distrontium stannate(001) slab (P4₂/ncm) | DFT (r2SCAN) | ionization energy: 4.41 eV
Sc2Ti2O7 (C2/m), (111) surface | r2SCAN+U+rVV10 | ionization energy: 6.94 eV
InSiSe₃(0001) slab (P3̄1m) | r2SCAN+rVV10 | ionization energy: 6.16 eV
hafnium(IV) selenide(0001) slab (P3̄m1) | r2SCAN+rVV10 | ionization energy: 5.87 eV
In₄SnS₄(111) slab (Pa3̄) | DFT (r2SCAN) | ionization energy: 5.76 eV
Ba2Sn3O8 (C2/m), (100) surface | DFT (r2SCAN) | ionization energy: 3.29 eV
MgAl2GeN4 (I-42m), (102) surface | DFT (r2SCAN) | ionization energy: 5.13 eV
LaHTe(112̄2) slab (P6̄m2) | DFT (r2SCAN) | ionization energy: 4.63 eV
AlTa₂O₆(211̄) slab (P2₁/c) | DFT (r2SCAN) | ionization energy: 4.56 eV
CsLaZnTe₃(010) slab (Cmcm) | r2SCAN+rVV10 | ionization energy: 3.36 eV
Cd₅Al₂Te₈(100) slab (I4̄m2) | DFT (r2SCAN) | ionization energy: 5.54 eV
Mg₂ZrO₄(100) slab (C2/m) | DFT (r2SCAN) | ionization energy: 6.58 eV
La3In5O12 (Pm), (010) surface | DFT (r2SCAN) | ionization energy: 5.07 eV
Cr3BO6 (Pnma), (011) surface | DFT (r2SCAN) | ionization energy: 4.89 eV
Mg₂Si₂AsP₃(301̄) slab (C2) | DFT (r2SCAN) | ionization energy: 5.45 eV
(NO₂)TaF₆(010) slab (Cmmm) | r2SCAN+rVV10 | ionization energy: 9.89 eV
La2CuInS5 (Pnma), (001) surface | DFT (r2SCAN) | ionization energy: 5.22 eV
Ca₃SiO(001) slab (Pnma) | DFT (r2SCAN) | ionization energy: 1.93 eV
K₂Er₂B₂SeO₁₀(010) slab (P2₁/c) | DFT (r2SCAN) (remark: 4f levels left out) | ionization energy: 4.95 eV
CaAl₂SnAs₄(110) slab (I4̄2m) | r2SCAN+rVV10 | ionization energy: 5.18 eV
C3S(101̄0) slab (P6₃mc) | DFT (r2SCAN) | ionization energy: 4.78 eV
Ca₂OS(001) slab (Pmmn) | DFT (r2SCAN) | ionization energy: 4.53 eV
MgGeAs2 (I-42d), (110) surface | DFT (r2SCAN) | ionization energy: 5.43 eV
NaNi₃O₆(001) slab (C2/m) | DFT (r2SCAN) | ionization energy: 3.19 eV